First-principles data

compound  system  theory  shortest O(adsorbate)-Ir(surface) bond length [Å]
CH3COOH adsorbed on bare Ir(111)  coverage 0.98 × 10¹⁴ cm⁻², molecular state  vdW-DF2  2.29